Compound & Space group & Functional & Calculated smallest valence-to-conduction band gap at the same k-point [eV] \\
\hline
trigonal Tl₂Te & P-3m1 & HSE06 & 0.877 \\